First-principles data

crystal	space group	case	method	remark	result
Au2Ni3Sn2	R-3m	-	DFT (r2SCAN)	-	DOS within ~0.2 eV of EF 0.444 states/eV per atom
rhombohedral Cd3Hg2Se5	R3m, no. 160	-	DFT (LDA)	-	E_form -0.39 eV atom⁻¹
monoclinic AlGa3N3Sb	Cm, no. 8	-	DFT (r2SCAN)	-	mass density 4.961 g/cc; average distance from each atom to its closest neighbor 1.988 Å; a-axis lattice constant 12.75 Å; b-axis length 3.303 Å; cell parameter along the c axis 6.895 Å; interaxial angle β in the conventional cell 112.8 degrees
rhombohedral Cd2Mg5Se7	R3m, no. 160	-	DFT (PBEsol)	-	K0 49 GPa
triclinic AlPS2TeSe	P1, no. 1	superlattice with a 2 + 2 repeat	DFT (PBEsol)	-	E_form -0.37 eV atom⁻¹
tetragonal CaRuPtSi2	I-4m2, no. 119	-	DFT (PBEsol)	-	ρλ figure of merit for basal-plane transport 18.36 10⁻¹⁶ Ω m²; ρ0 × λ (∥ c) 13.29 10⁻¹⁶ Ω m²; Poisson's ratio (Voigt–Reuss–Hill average) 0.245; polycrystalline longitudinal sound velocity 5.728 km s⁻¹; transverse acoustic velocity vT in polycrystalline form 3.330 km s⁻¹; elastic Debye temperature θD 431.3 K
ZnHg3Se2Te2	Cmm2	-	DFT (PBEsol)	-	mass density 7.514 g/cc; average distance from each atom to its closest neighbor 2.594 Å; a-axis lattice constant 8.744 Å; b-axis length 8.823 Å; cell parameter along the c axis 6.189 Å; average distance from the Zn site to its 4 nearest neighbors 2.554 Å
BiInO3	Pna21	+0.5% biaxial strain in the (010) plane	hybrid DFT (HSE06)	-	calculated smallest direct gap 4.374 eV
BeOsSi	I4mm	-	N12	-	mean atomic volume 11.2 Å³/atom
cubic Ra2YPO6	Fm-3m, no. 225	-	DFT (PBEsol)	-	E_form -2.78 eV atom⁻¹
tetragonal Cu2CdGeTe4	I-42m, no. 121	P = 2 GPa	DFT (LDA)	-	lowest ω_opt(Γ) (< 0 if imaginary) 40.80 cm^-1
tetragonal TiSiC2	P-4m2, no. 115	-	DFT (PBEsol)	doubtful: two programs disagree under PBEsol	κL,c(300 K) 48.78 W/(m·K)
rhombohedral Na4SrAs2	R-3m, no. 166	-	MN15-L	-	harmonic average of the effective mass of holes over crystal directions 0.617 m₀
tetragonal MgHgS2	I41/amd, no. 141	-	DFT (PBEsol)	-	mean atomic volume 19.2 Å³/atom
KTlH2I4	I422	-	DFT (PBEsol)	-	c33 14.33 GPa; c44 4.88 GPa; Poisson's ratio (Voigt–Reuss–Hill average) 0.294; polycrystalline longitudinal sound velocity 2.128 km s⁻¹; transverse acoustic velocity vT in polycrystalline form 1.149 km s⁻¹; elastic Debye temperature θD 119.8 K
tetragonal Ti3MnFe2	P4/mmm, no. 123	P = 8 GPa	PET-OMat-S (machine-learned potential)	without LO-TO splitting	highest phonon wavenumber at q = 0 (without LO–TO splitting) 380 cm^-1
tetragonal HfTiSi	P4/nmm, no. 129	-	DFT (PBEsol)	-	K0 148 GPa
orthorhombic Au5ZnAl2	Cmmm, no. 65	-	SevenNet-l3i5 (machine-learned potential)	doubtful: it relaxed to a cell whose proportions differ from the given one's by over 8%	E_form -0.27 eV atom⁻¹
tetragonal RbNaMgSe2	I-4m2, no. 119	in the unit cell of RbNaCdSe2	RS-DDH	-	calculated energy band gap 3.46 eV
orthorhombic MnFe2Ge3	Cmmm, no. 65	-	DFT (PBEsol)	-	E_form -0.20 eV atom⁻¹
rhombohedral CsScSeTe	R3m, no. 160	-	evGW0@r2SCAN	-	calculated smallest direct gap 2.681 eV
tetragonal CuSiP2	I-42d, no. 122	-	PET-MAD-S 1.6 (machine-learned potential)	-	lowest ω_opt(Γ) (< 0 if imaginary) 114.8 cm^-1
monoclinic K5AuI3Br	Cm, no. 8	-	DFT (PBEsol)	-	orientationally averaged electronic relative permittivity εr,∞ 3.080; n∞ (orientational average) 1.755
cubic Sr3MgN	Pm-3m, no. 221	-	r2SCAN+D3(BJ)	-	mean atomic volume 30.4 Å³/atom
trigonal MgCd2S3	P3m1, no. 156	+2.4% (0001) biaxial strain	WC	-	harmonic average of the effective mass of holes over crystal directions 0.433 m₀
rhombohedral Ge2Sc2Se5	R3m, no. 160	-	r2SCAN+rVV10	-	K0 32 GPa
In3AlP3As	Cm	-	hybrid DFT (HSE06)	-	calculated smallest direct gap 1.534 eV
Rh5Pb3	Cmmm	-	N12	-	DOS within ~0.2 eV of EF 0.652 states/eV per atom
monoclinic VTaGe4	C2/m, no. 12	P = 10 GPa	DFT (r2SCAN)	-	d_max from Ge to its first coordination shell 3.384 Å; change in cell volume -5.604 %
monoclinic CrCo2	C2/m, no. 12	in the unit cell of CrRh2	hybrid DFT (HSE06)	-	total magnetic moment per atom 1.33 μB/atom
ScAu2Si2	I4/mmm	-	hybrid DFT (HSE06)	-	lowest ω_opt(Γ) (< 0 if imaginary) 33.30 cm^-1
TaHf2MoCo2	Fmm2	-	DFT (r2SCAN)	-	DOS within ~0.2 eV of EF 0.853 states/eV per atom; polarization-averaged intraband plasma energy 2.632 eV; directionally averaged resistivity–mean free path product 17.66 10⁻¹⁶ Ω m²